Simulation summary

Task: estimate the PBEsol ΔSCF on r2SCAN+rVV10 geometries result for a surface In atom (bonded to 5 O, and to O of the adsorbate; 1.3 Å below the adsorbate-free surface's top heavy atom; one of 3 alike) beside the adsorbed product of the step OH* + H2O2 → OOH* + H2O on hydroxylated cubic bixbyite In2O3(111) (3.4 bridging OH/nm²) (at a coverage of 0.56/nm²) (remark: the product may have lower forms).
Answer: In 3d5/2 core-level shift with respect to the substrate line 0.40 eV

Task: estimate the HSE06 ΔSCF on r2SCAN+rVV10 geometries result for a surface In atom (bonded to 3 P, and to Cl of the adsorbate; 0.3 Å below the adsorbate-free surface's top heavy atom) beside reacted SiCl4 (split into Cl3Si (on P) and Cl (on In)) on bare InP(110) (coverage 0.68 per nm²) (remark: its lab check passed, but had no case like this; other products may be lower).
Answer: In 3d5/2 core-level shift with respect to the substrate line 0.09 eV